Crystal	Space group	Functional	Result
(1 3 -3)-oriented monoclinic Hg2CdTe3 surface	#9	r2SCAN+rVV10	surface energy 0.3 J/m²
(1 3 1)-oriented orthorhombic HfTi2Ge surface	#63	DFT-r2SCAN	surface energy 1.9 J/m²
LuAg2	I4/mmm	DFT-PBEsol	density 11.09 g/cm³; energy above competing phases -53 meV/atom; states at Fermi level 0.33 per eV per atom
(0 1 2)-oriented monoclinic ordered TiGe0.5Si0.5 surface	#11	DFT-r2SCAN	surface energy 1.4 J/m²